Relaxed structures from a DFT study of the reaction SiCl* + H* → HCl* + Si* on Si-terminated tetragonal WSi2(112) precovered with 14.5 O per nm²

They can include metastable forms and reference structures, such as a clean host or a free molecule. Learned potentials proposed many of the starting structures, and made any amorphous part.

A slab (O18Si60W24), relaxed in rev-vdW-DF2 with the first 48 atoms held:
102
Lattice="12.8777 0 0 -3.2607 9.6582 0 0 0 25" pbc="T T F"
Si 3.079 3.092 6
Si 9.518 3.092 6
Si -0.154 6.311 6
Si 6.285 6.311 6
Si 3.051 9.531 6
Si 9.49 9.531 6
Si 5.51 2.3 6.67
Si 11.949 2.3 6.67
Si 2.276 5.519 6.67
Si 8.715 5.519 6.67
Si -0.957 8.739 6.67
Si 5.482 8.739 6.67
W 1.479 1.485 7.322
W 7.918 1.485 7.322
W 4.685 4.705 7.322
W 11.124 4.705 7.322
W 1.451 7.924 7.322
W 7.89 7.924 7.322
Si 3.887 0.671 7.973
Si 10.326 0.671 7.973
Si 0.654 3.89 7.973
Si 7.093 3.89 7.973
Si 3.86 7.109 7.973
Si 10.299 7.109 7.973
Si 3.085 3.098 8.643
Si 9.524 3.098 8.643
Si -0.148 6.317 8.643
Si 6.29 6.317 8.643
Si 3.057 9.537 8.643
Si 9.496 9.537 8.643
W 5.493 2.283 9.294
W 11.932 2.283 9.294
W 2.26 5.503 9.294
W 8.699 5.503 9.294
W -0.973 8.722 9.294
W 5.465 8.722 9.294
Si 1.462 1.468 9.946
Si 7.901 1.468 9.946
Si 4.668 4.688 9.946
Si 11.107 4.688 9.946
Si 1.435 7.907 9.946
Si 7.874 7.907 9.946
Si 3.893 0.676 10.616
Si 10.332 0.676 10.616
Si 0.66 3.896 10.616
Si 7.099 3.896 10.616
Si 3.866 7.115 10.616
Si 10.304 7.115 10.616
W 9.517 3.103 11.196
W -0.129 6.288 11.217
W 6.27 6.332 11.217
W 3.04 9.535 11.216
W 3.068 3.082 11.258
W 9.47 9.491 11.291
Si 8.736 5.5 11.929
Si 5.493 2.314 12.03
Si 11.887 2.317 11.951
Si -0.939 8.653 11.952
Si 2.246 5.457 12.118
Si 5.392 8.77 12.109
Si 8.017 1.598 12.528
Si 4.736 4.751 12.497
Si 1.624 7.906 12.545
Si 1.527 1.538 12.598
Si 11.239 4.76 12.577
Si 7.742 7.974 12.574
W 3.941 0.625 13.171
W 10.331 0.758 13.15
W 0.639 3.889 13.246
W 7.127 3.925 13.174
W 10.315 7.065 13.217
W 3.891 7.15 13.268
Si -2.824 9.518 13.837
O 8.197 7.438 14.149
O 5.79 0.632 14.577
O 6.696 5.218 14.632
O 11.958 0.527 14.672
Si 3.693 2.477 14.731
O 9.101 3.777 14.67
O -0.753 7.051 14.734
Si 0.158 8.453 14.711
Si 6.382 2.218 14.934
O 9.364 0.169 15.03
Si 9.154 2.048 14.956
O -0.195 3.047 14.984
Si 2.131 5.187 14.993
O 3.425 6.138 15.044
O 2.501 3.557 15.057
Si 9.796 5.252 15.097
Si -0.328 5.375 15.132
Si 2.845 8.685 15.102
Si 7.418 6.476 15.314
Si 5.283 8.392 15.261
Si 11.556 1.988 15.488
O 4.988 2.8 15.699
O 1.383 8.264 15.802
O 7.736 1.994 15.868
O 11.176 4.99 15.964
O 6.359 7.429 16.08
O 0.987 5.499 16.151
O 8.719 5.959 16.156
O 4.006 8.754 16.272
